Calculated properties

Within r2SCAN+U, CoGe(BO3)2 in R-3 is found to have an average on-site force constant of Co of 163 N/m, an average on-site force constant of Ge of 428 N/m, an average on-site force constant of B of 625 N/m and an average on-site force constant of O of 371 N/m.
Within r²SCAN, HfSnO4 in Cmmm is found to have an average on-site force constant of Hf of 361 N/m, an average on-site force constant of Sn of 404 N/m and an average on-site force constant of O of 224 N/m.
Within r2SCAN+rVV10, SnS in P-1 is found to have an average on-site force constant of Sn of 77 N/m and an average on-site force constant of S of 81 N/m.
ErCuS2 in Pnma was studied in r²SCAN, where its average on-site force constant of Er equals 136 N/m, its average on-site force constant of Cu equals 50 N/m and its average on-site force constant of S equals 127 N/m.
Within r²SCAN, La2GaN3 in C2/c is found to have an average on-site force constant of La of 158 N/m, an average on-site force constant of Ga of 277 N/m and an average on-site force constant of N of 159 N/m.
nevskite (BiSe) in P-3m1 was studied in r2SCAN+rVV10, where its average on-site force constant of Bi equals 83 N/m and its average on-site force constant of Se equals 68 N/m.
Within r²SCAN, Cu6GeNbS8 in P6_3mc is found to have an average on-site force constant of Cu of 79 N/m, an average on-site force constant of Ge of 198 N/m, an average on-site force constant of Nb of 409 N/m and an average on-site force constant of S of 153 N/m.
Cu2MnGaSe4 in I-42m was studied in r²SCAN, where its average on-site force constant of Cu equals 76 N/m, its average on-site force constant of Mn equals 111 N/m, its average on-site force constant of Ga equals 139 N/m and its average on-site force constant of Se equals 131 N/m.
Within r²SCAN, Zr5Ir3 in P6_3/mcm is found to have an average on-site force constant of Zr of 135 N/m and an average on-site force constant of Ir of 115 N/m.
Within r²SCAN, SrAgAs in P6_3/mmc is found to have an average on-site force constant of Sr of 59 N/m, an average on-site force constant of Ag of 70 N/m and an average on-site force constant of As of 96 N/m.
CsBe4(BO3)3 in Pnma was studied in r²SCAN, where its average on-site force constant of Cs equals 41 N/m, its average on-site force constant of Be equals 274 N/m, its average on-site force constant of B equals 663 N/m and its average on-site force constant of O equals 399 N/m.
CaZrO3 in R-3 was studied in r²SCAN, where its average on-site force constant of Ca equals 138 N/m, its average on-site force constant of Zr equals 382 N/m and its average on-site force constant of O equals 182 N/m.
Within r²SCAN, Cr3Ga in Pm-3n is found to have an average on-site force constant of Cr of 116 N/m and an average on-site force constant of Ga of 136 N/m.
Within r2SCAN+U, PdVF6 in P-1 is found to have an average on-site force constant of Pd of 208 N/m, an average on-site force constant of V of 509 N/m and an average on-site force constant of F of 131 N/m.
Y2Cl3 in C2/m was studied in r2SCAN+rVV10, where its average on-site force constant of Y equals 129 N/m and its average on-site force constant of Cl equals 75 N/m.
CrMoSiO6 in P4_2nm was studied in r2SCAN+U, where its average on-site force constant of Cr equals 371 N/m, its average on-site force constant of Mo equals 532 N/m, its average on-site force constant of Si equals 396 N/m and its average on-site force constant of O equals 289 N/m.